LDA gives RbAg4In6 in P-6m2 (under 8 GPa pressure) a theoretical E_gap of 0.00 eV.
PW91 gives AuCu2AsS4 in P-42m a mean atomic volume of 20.5 A^3/atom.
PBE0@PBE gives GaAl2P3 in P3m1 (-2.4% (0001) biaxial strain) a theoretical lowest direct band-gap energy E_dir of 4.074 eV.
MACE-MPA-0 (machine-learned potential) gives CdNiO2 in P3m1 (remark: doubtful: it relaxed to a cell whose proportions differ from the given one's by over 8%) a lowest optical phonon frequency at Γ (imaginary shown as negative) of 75.66 cm^-1.
vdW-DF-C09 predicts that MgAg2La in Fm-3m (remark: without LO-TO splitting) has a maximum zone-center phonon frequency (no LO-TO splitting) of 191 cm^-1.
PET-OMat-S (machine-learned potential) gives Zr4AlN3 in P6_3/mmc a heat of formation of -1.48 eV/atom.
GGA-PBEsol predicts that ordered TiSe0.5S0.5 in P-6m2 has a mean atomic volume of 15.4 A^3/atom.
GGA-PBEsol gives Ga6SbBi5 in Pmm2 a heat of formation of 0.01 eV/atom.
LDA (VWN) gives SbBP2 in P3m1 a density of states within about 0.2 eV of the Fermi energy of 0.251 states/eV per atom and an average Fermi velocity of 11.75 10⁵ m/s.
GGA-PBE gives ordered W0.5Mo0.5O3 in P4mm (+1.5% equibiaxial strain in (001), other strain components zero) (remark: doubtful) a shortest O–neighbor distance in the first coordination shell of 1.716 Å.
GGA-PBEsol gives Cd4ZnHgTe6 in Pm a mean atomic volume of 33.3 A^3/atom.
rev-vdW-DF2 predicts that RuNiGe in P6_3/mmc has a density of states within about 0.2 eV of the Fermi energy of 0.821 states/eV per atom.
GGA-PBEsol gives GaB3N2P2 in Amm2 (under 3 GPa pressure) a lattice parameter along the a axis of 3.050 Å, a cell parameter along the b axis of 6.071 Å, a unit-cell parameter c of 8.779 Å, a D_calc of 3.925 g/cm^3, an average nearest-neighbor distance of 1.762 Å and a shortest N–neighbor distance in the first coordination shell of 1.617 Å.
MACE-MPA-0 (machine-learned potential) predicts that Fe3Au in Pm-3m has a mean atomic volume of 13.5 A^3/atom.
PBE+U predicts that BaCaV2O7 in Immm has a mean atomic volume of 12.8 A^3/atom.
PET-OMAD-S (machine-learned potential) gives ordered Mg0.75Zn0.25O in P4/mmm ([001] axis strained by -4.5%, remaining dimensions unchanged) an E(ε) − E(0) of 20.93 meV atom⁻¹ and a uniaxial stress σ (positive in tension) of -17.01 GPa.
GGA-PBEsol predicts that Fe2Ni5 in C2/m (+1.5% (001) biaxial strain) has a density of states within about 0.2 eV of the Fermi energy of 1.097 states/eV per atom, a near-E_F spin polarization of -68.83 %, a highest spin magnetic moment among all atomic sites of 2.645 μ_B, an E(ε) − E(0) of 4.381 meV atom⁻¹ and an average in-plane stress (tensile positive) of 4.357 GPa.
GGA-PBEsol predicts that VTiC2 in R-3m has a density of states within about 0.2 eV of the Fermi energy of 0.421 states/eV per atom and an average Fermi velocity of 4.047 10⁵ m/s.
GGA-PBEsol gives MnNiF4 in Cmmm a lowest optical phonon frequency at Γ (imaginary shown as negative) of 65.73 cm^-1.
PET-MAD-S 1.6 (machine-learned potential) predicts that cubic SrTiO3 in Pm-3m (+1.5% biaxial strain in the (001) plane, other dimensions held) has an E(ε) − E(0) of 6.810 meV atom⁻¹ and an average in-plane stress (tensile positive) of 5.884 GPa.
GGA-PBEsol gives Mn3FePd3Ni in Imm2 (+1.5% uniaxial strain along [100]) (remark: not the ground state) a d_max from Mn to its first coordination shell of 2.800 Å and an average strain perpendicular to the loading direction of -0.490 %.
GGA-PBEsol predicts that YbC6 in P6_3/mmc (-2.25% (0001) biaxial strain) (remark: doubtful) has a mean atomic volume of 9.8 A^3/atom.
LDA gives CoNi4Si10 in I4/m (+1.5% shear strain between [001] and [100]) a theoretical E_gap of 0.00 eV.
EAM (force field) predicts that Ti2TaMoAl12 in P4/mmm ([110]–[001] shear strain: +3%) (remark: doubtful: it relaxed to a cell whose proportions differ from the given one's by over 8%) has an E(ε) − E(0) of 1.416 meV atom⁻¹ and a σ_shear of 0.895 GPa.
GGA-PBE gives CuCo2Ge2 in Pmma (-1.6% (100) biaxial strain) a density of states within about 0.2 eV of the Fermi energy of 0.583 states/eV per atom, a near-E_F spin polarization of -11.21 %, a highest spin magnetic moment among all atomic sites of 0.356 μ_B, an E(ε) − E(0) of 6.687 meV atom⁻¹ and an average in-plane stress (tensile positive) of -5.231 GPa.
GGA-PBEsol gives GeSiAs2O in Cc an average of the 3 shortest interatomic distances from the As site of 2.418 Å.
GGA-PBEsol gives MgZn2Te3 in P3m1 a hole eff. mass (directional harmonic avg.) of 0.263 m_0.
GGA-PBEsol gives SmAuSn in P6_3mc a DOS at E_F of 4.164 states/eV per atom, a near-E_F spin polarization of 87.15 % and a highest spin magnetic moment among all atomic sites of 5.378 μ_B.
GGA-PBEsol predicts that MoNbTi2O8 in C2/m has a density of states within about 0.4 eV of the Fermi energy of 0.439 states/eV per atom, a near-E_F spin polarization of 21.40 % and a highest spin magnetic moment among all atomic sites of 1.106 μ_B.
PET-MAD-S 1.6 (machine-learned potential) gives YGa4N5 in R-3m an incompressibility of 226 GPa.
GGA-PBEsol gives Ru3RhAl4 in P4/mmm (ordered, space group P4/mmm, 50% unlike pairs) a mean atomic volume of 13.2 A^3/atom.
PET-OMAD-S (machine-learned potential) gives YInN2 in P4/mmm (remark: without LO-TO splitting) a maximum zone-center phonon frequency (no LO-TO splitting) of 467 cm^-1.